Computed values

Q: What does HSE06 give for an O vacancy near the interface of monoclinic HfO2(001) on amorphous SiO2 (0.2 Å into the monoclinic HfO2 from interface 1) (remark: one site in one model; a metastable level; this method missed its lab check)?
A: The Fermi level above the monoclinic HfO$_{2}$ VBM at which charge states +1 and 0 have equal formation energy is 2.66 eV.